At the LAK on r²SCAN geometries level, the 24 In atoms in InGaZnO<sub>4</sub> (amorphous, low density, 5.53 g/cm³) (quenched structure 2, no defects) (remark: such values missed their lab check, which had only other elements; a learned potential made the glass) shows an overall mean magnitude of the ¹¹⁵In NMR quadrupolar coupling C_Q of 198 MHz, a ¹¹⁵In QCC C_Q (mean magnitude over the 12 atoms with an oxygen coordination number of 5) of 233 MHz and a ¹¹⁵In QCC C_Q (mean magnitude over the 12 atoms with an oxygen coordination number of 6) of 162 MHz. At the optB88-vdW//r²SCAN+rVV10 level, the reaction MeSO3H → O3SMe* + H* (by O-H scission; MeSO3H = methanesulfonic acid) on W (110), bare (1.13 nm² periodic slab model) (remark: not checked against measurements) shows a reaction energy from the separated reactants to the adsorbed products, with the surface annealed of -2.82 eV. According to B3LYP-D4/C-PCM, the second transition state in the aqueous cleavage of the Si-C bond of SiF3-CH2SiH3 (a cluster model of SiC or SiCO) by OH⁻ (3 further explicit waters, etchant at 1 mol/L, associative path; at this point: Si-O forms, Si-C breaks and H transfer) has a Si–C distance to the leaving group of 2.264 Å, a modulus of the imaginary frequency ω<sub>i</sub> of 1415 cm^-1, an internuclear distance of the nascent Si–O bond of 1.863 Å and a ∠(forming bond, bond to LG) of 77 °. According to LAK on r²SCAN geometries, an O atom (bonded to 1 In, 1 Ga and 1 Zn; to 3 In and 1 Zn without the defect; 2.40 Å from the defect) at interstitial H (charge -1; as a hydroxyl; nearest metals In at 2.4 Å, In at 2.5 Å, Ga at 2.9 Å, Ga at 2.9 Å and In at 3.1 Å) in a-InGaZnO (In:Ga:Zn = 4:2:3) (remark: such values missed their lab check; a learned potential made the glass; it may ionize in a larger cell; metals trap two of the electrons, and in HSE06 such forms are almost never as stable as charge +1; includes a lasting rearrangement of the glass) has a C_Q(¹⁷O) of 5.77 MHz. According to DD-PBE0 on HSE06 geometries, a nitrogen interstitial defect (N<sub>i</sub>) in monoclinic zirconium(IV) oxide (charge +2, spin 1/2, about C1 symmetry, nucleus: Zr with 7 O at 2.04 to 2.46 Å, 3.3 Å from the atom with the most spin) (remark: the isotropic part lacks core polarization) has an axial hyperfine parameter b of ⁹¹Zr (defined by A∥ = a + 2b) of -1.39 MHz. According to HSE06 (relaxed in HSE06), H interstitial in amorphous Ga<sub>2</sub>O<sub>3</sub> (structure 6, 180 atoms per cell, E<sub>F</sub> = E<sub>C</sub>, μ = ½E(H<sub>2</sub>)) (remark: a learned potential made the glass; not checked against measurements) has a formation energy E^f[X^q] of the lowest-energy site, q = +1 of -0.47 eV and a formation energy at the most stable site in charge state -1 (hydride only at charge -1) of 0.25 eV. According to r²SCAN + Landauer transport, the Mn-doped (10-13)[1-210] symmetric tilt grain boundary in hcp Ru (Ru-site substitution, solute areal density 2.25 nm⁻²) (remark: this method missed its lab check on pure metals' clean boundaries; the functionals differ widely on the added resistance; what a magnetic solute adds depends strongly on the functional; may not be converged) has an excess specific resistance relative to the clean boundary of 0.078 fΩ m², an AR of 0.396 fΩ m², a ⟨R⟩, average electron reflection probability of 41.1 % and a G/A (Landauer) of 1.036 ×10¹⁵ S/m². According to transition-state theory on r²SCAN+rVV10, the reaction Si-O + NH3 → Si-NH2 + H-O of one molecule with one Si-O bond in amorphous fluorinated silicon oxide (SiOF) with 7 at.% fluorine (simulation cell Si<sub>36</sub>F<sub>8</sub>O<sub>68</sub>) (one 1.63 Å bond screened for low saddle-point and product energies, nearest neighbours 4 O for the attacked Si and 2 Si for the leaving O, whose bond angle is 123°) (remark: not checked against measurements; the glass is a bond-switching model; other bonds change too; includes the molecule's move from another atom, where it may react more easily; no tunnelling or back reaction) has a log10(A/s⁻¹) at 25 °C (ZPE term included in A) of 13.8, an intrinsic rate constant at 400 °C with the molecule in place at the bond (log10 of the value in s⁻¹) of 6.7, a log10(A/s⁻¹) at 400 °C (ZPE term included in A) of 13.1, an intrinsic rate constant at 900 °C with the molecule in place at the bond (log10 of the value in s⁻¹) of 9.2 and a log10(A/s⁻¹) at 900 °C (ZPE term included in A) of 12.9.